GGA-PBEsol gives ordered CsAl<sub>0.5</sub>Ga<sub>0.5</sub>S<sub>2</sub> in C2, no. 5 (biaxially strained by +2.4% in the (001) plane, cell otherwise fixed) an energy relative to the unstrained cell of 2.353 meV/atom and a mean in-plane stress, positive in tension of 0.666 GPa.
PBE+D3(BJ) predicts that ordered BiSbSe<sub>1.5</sub>Te<sub>1.5</sub> in R3m, no. 160 (uniaxially strained by +2% along [11-20]) has an energy relative to the unstrained cell of 2.064 meV/atom and a uniaxial stress, positive in tension of 1.105 GPa.
SevenNet-0+D3(BJ) (machine-learned potential) predicts that NaHSeO4 in P21/c (+2.4% uniaxial strain along [001]) has an energy relative to the unstrained cell of 0.704 meV/atom and a uniaxial stress, positive in tension of 0.716 GPa.
rSCAN gives a sheet of carbon (ε<sub>biax</sub> = -3% in plane) an energy relative to the unstrained cell of 69.30 meV/atom and a mean in-plane stress, positive in tension of -15.13 N/m.
WC predicts that HfZrO4 in P-4m2 (+2% biaxial strain in the (001) plane) has an energy relative to the unstrained cell of 15.74 meV/atom and a mean in-plane stress, positive in tension of 11.09 GPa.
MACE-MPA-0 (machine-learned potential) predicts that ordered W<sub>0.8</sub>Mo<sub>0.2</sub>C in Cm, no. 8 (uniaxially strained by -2% along [010]) has an energy relative to the unstrained cell of 8.376 meV/atom and a uniaxial stress, positive in tension of -13.24 GPa.
PET-OMat-S (machine-learned potential) gives L1₀-ordered AgAu (uniaxially strained by +1% along [100]) an energy relative to the unstrained cell of 0.306 meV/atom and a uniaxial stress, positive in tension of 0.520 GPa.
PET-OMAD-S+D3(BJ) (machine-learned potential) predicts that N5 Sc4 Y1 in Immm, no. 71 (+1.6% (001) biaxial strain) has an energy relative to the unstrained cell of 8.467 meV/atom and a mean in-plane stress, positive in tension of 7.085 GPa.
MACE-MPA-0 (machine-learned potential) predicts that a sheet of ordered W<sub>0.5</sub>Mo<sub>0.5</sub>O<sub>3</sub> (+1% uniaxial strain along the shortest lattice vector) has an energy relative to the unstrained cell of 0.915 meV/atom and a uniaxial stress, positive in tension of 1.628 N/m.
PET-OMAD-S (machine-learned potential) predicts that C1 Ge1 Si2 in Cm, no. 8 (uniaxially strained by +1.2% along [100]) has an energy relative to the unstrained cell of 1.144 meV/atom and a uniaxial stress, positive in tension of 2.082 GPa.
GGA-PBE gives wurtzite BAs in P63mc (-1% biaxial strain in the (0001) plane) an energy relative to the unstrained cell of 3.318 meV/atom and a mean in-plane stress, positive in tension of -3.841 GPa.
PET-OMat-S (machine-learned potential) predicts that In1 N3 Sc1 Y1 in I4mm, no. 107 (+1.5% (110) biaxial strain) has an energy relative to the unstrained cell of 4.948 meV/atom and a mean in-plane stress, positive in tension of 3.862 GPa.
CHGNet 0.3.0 (machine-learned potential) predicts that ordered Mg<sub>0.5</sub>Cd<sub>0.5</sub>GaAlO<sub>4</sub> in Imm2, no. 44 (uniaxially strained by -2% along [100]) has an energy relative to the unstrained cell of 1.946 meV/atom and a uniaxial stress, positive in tension of -2.915 GPa.
WC gives rubidium hexafluorosilicate in Fm-3m, no. 225 (uniaxially strained by +1% along [111]) an energy relative to the unstrained cell of -0.027 meV/atom and a uniaxial stress, positive in tension of 0.090 GPa.
rigid-ion Morse (force field) predicts that 2H-ScCuO2 in P63/mmc (+1.2% biaxial strain in the (10-10) plane) has an energy relative to the unstrained cell of 4.411 meV/atom and a mean in-plane stress, positive in tension of 4.506 GPa.
PET-OMat-S+D3(BJ) (machine-learned potential) gives chalcopyrite copper indium diselenide (-0.5% (001) biaxial strain) an energy relative to the unstrained cell of 0.186 meV/atom and a mean in-plane stress, positive in tension of -0.256 GPa.
GGA-PBE predicts that a sheet of ordered Mo<sub>0.25</sub>W<sub>0.75</sub>S<sub>0.5</sub>Se<sub>1.5</sub> (ε<sub>biax</sub> = +3% in plane) has an energy relative to the unstrained cell of 23.77 meV/atom and a mean in-plane stress, positive in tension of 3.915 N/m.
PET-OMat-S (machine-learned potential) gives ordered AlP<sub>0.4</sub>As<sub>0.6</sub> in R3m, no. 160 (-1% (0001) biaxial strain) an energy relative to the unstrained cell of 2.379 meV/atom and a mean in-plane stress, positive in tension of -1.700 GPa.
MACE-MPA-0 (machine-learned potential) predicts that Ge5 Na1 in P-42<sub>1</sub>m, no. 113 (uniaxially strained by +2% along [110]) has an energy relative to the unstrained cell of 2.300 meV/atom and a uniaxial stress, positive in tension of 1.682 GPa.
DFT-LDA gives S1 Se2 Sn3 in Cmmm, no. 65 (+2.4% shear, axes [100] and [001]) an energy relative to the unstrained cell of 0.943 meV/atom and a shear stress of 0.506 GPa.
PET-MAD-S 1.6 (machine-learned potential) gives Mo1 Ru1 in P-6m2, no. 187 (-0.8% (0001) biaxial strain) an energy relative to the unstrained cell of 1.655 meV/atom and a mean in-plane stress, positive in tension of -2.313 GPa.
r²SCAN predicts that Cu1 Ge1 In1 Se4 in I-4, no. 82 (-1% (001) biaxial strain) has an energy relative to the unstrained cell of 0.700 meV/atom and a mean in-plane stress, positive in tension of -0.403 GPa.
r²SCAN predicts that wurtzite SiGe in P63mc (+4.5% biaxial strain in the (0001) plane) has an energy relative to the unstrained cell of 52.92 meV/atom and a mean in-plane stress, positive in tension of 7.906 GPa.
GGA-PBE predicts that Al3 N4 Y1 in Cmmm, no. 65 (+1.5% (001) biaxial strain) has an energy relative to the unstrained cell of 6.804 meV/atom and a mean in-plane stress, positive in tension of 7.170 GPa.
GFN1-xTB (tight binding) predicts that ordered Sn<sub>0.25</sub>Si<sub>0.25</sub>Ge<sub>0.5</sub> in R3m, no. 160 (uniaxially strained by -1.6% along [0001]) has an energy relative to the unstrained cell of 1.897 meV/atom and a uniaxial stress, positive in tension of -1.529 GPa.
GGA-PBE gives Li1 Na1 Nb1 S6 Sb1 in R3, no. 146 (uniaxially strained by +4.5% along [0001]) an energy relative to the unstrained cell of 3.479 meV/atom and a uniaxial stress, positive in tension of 1.012 GPa.
PET-OMAD-S (machine-learned potential) gives 4H-silicon carbide (biaxially strained by +3.6% in the (0001) plane, cell otherwise fixed) an energy relative to the unstrained cell of 45.30 meV/atom and a mean in-plane stress, positive in tension of 17.98 GPa.
PET-MAD-S 1.6+D3(BJ) (machine-learned potential) predicts that ordered Sn<sub>0.5</sub>Si<sub>0.5</sub>O<sub>2</sub> in P2, no. 3 (biaxially strained by +2% in the (001) plane, cell otherwise fixed) has an energy relative to the unstrained cell of 2.010 meV/atom and a mean in-plane stress, positive in tension of 1.060 GPa.
GGA-PBEsol predicts that As4 Ge3 in I-43d, no. 220 (-0.8% (001) biaxial strain) has an energy relative to the unstrained cell of -0.191 meV/atom and a mean in-plane stress, positive in tension of 0.202 GPa.
MACE-MPA-0 (machine-learned potential) predicts that ordered Ba<sub>2</sub>Hf<sub>1.5</sub>Zr<sub>0.5</sub>O<sub>5</sub>S in P4mm, no. 99 (+2% (001) biaxial strain) has an energy relative to the unstrained cell of 11.39 meV/atom and a mean in-plane stress, positive in tension of 5.270 GPa.
r2SCAN+D3(BJ) predicts that ordered W<sub>0.5</sub>Mo<sub>0.5</sub>SSe in Pm, no. 6 (+1% (001) biaxial strain) has an energy relative to the unstrained cell of 2.931 meV/atom and a mean in-plane stress, positive in tension of 2.536 GPa.
GGA-PBE predicts that Bi1 O2 Tb2 in I4/mmm, no. 139 (+3% (100) biaxial strain) (remark: doubtful) has an energy relative to the unstrained cell of 9.515 meV/atom.